DFT results

Calculations on Er on Si's site in 4H-SiC (P63mc) (on the 2a site with 4 C neighbours at a mean 1.88 Å) with DFT (r2SCAN) yield a shortest Er–C bond length, q = +1 of 2.20 Å and a Δr(Er) from the lattice site, q = +1 of 0.20 Å.